* (112̄0) magnesium zirconium trioxide surface (R3̄, No. 148), 5.3 Å film: PBEsol ionization potential 6.85 eV
* (112̄0) VZrCN surface (R3̄m, No. 166), 4.6 Å film: PBEsol computed band gap 0.00 eV
* Ni₃Sn₇ (Im3̄m, No. 229), neutral tin-on-nickel antisite, 40-atom cell: optPBE-vdW (remark: doubtful) density of states within about 0.4 eV of the Fermi level 0.471 states/eV per atom
* Hf2ZrC2N (P3m1): r2SCAN density of states within about 0.2 eV of the Fermi level 0.156 states/eV per atom
* La₂HfRh₄Ge₃ (P4̄m2, No. 115), neutral hafnium-on-rhodium antisite (site 2 of 3), 30-atom cell, from the pure elements: optB88-vdW (remark: doubtful: it includes the strain energy of another functional's geometry) defect formation energy 1.48 eV
* Ag₄TeO₅ (I4/m, No. 87): PBEsol energy of formation -0.43 eV per atom
* NbRuCu (I4mm), Ta substituting for Nb, 1 in 9: r2SCAN+SOC substitution energy -0.22 eV
* SrCuGe₃ (Fmm2, No. 42): LDA computed band gap 0.00 eV
* ordered Na₀.₈Li₀.₂I (Immm, No. 71): PBEsol mean electron mass 0.26 electron masses
* Sr₂Au₄Ge₃As (C222, No. 21), lead substitutional on germanium (4-fold site), 1 in 9: r2SCAN lattice constant a 6.407 Å, lattice constant b 6.425 Å, lattice constant c 10.78 Å, mean distance from the doped site to its 4 nearest neighbours 2.910 Å, change in volume per atom 2.215 %
* (110) Ba₂Ta₂O₇ surface (C2/m, No. 12), 18.6 Å film: HSE06 ionization potential 7.09 eV
* ordered Ta₀.₅Nb₀.₅Sn₂ (I4/mcm, No. 140), lead substitutional on tin, 1 in 16: PBEsol density of states within about 0.4 eV of the Fermi level 0.578 states/eV per atom
* (101̄0) Mg₃Pd₄Al₂ surface (P3̄m1, No. 164), 11.3 Å film: HSE06 work function 3.84 eV
* chalcopyrite CuBSe2 (I-42d), Cr substituting for Cu, 1 in 8: RS-DDH computed widest gap near the Fermi level 1.430 eV, computed gap between filled and empty levels 1.430 eV, net spin moment of the cell 5 μB, largest spin moment on one atom 4.017 μB
* Zr2PtGe2 (C2/m), (100) surface, 8.9 Å film: PBEsol work function 4.17 eV
* Sr₃LaAg₂Zn₂ (Cm, No. 8): PBEsol density 5.351 g/cm³, mean distance to the nearest neighbour 2.983 Å, lattice constant a 8.565 Å, lattice constant b 9.350 Å, lattice constant c 6.182 Å, β of the conventional cell 110.3 °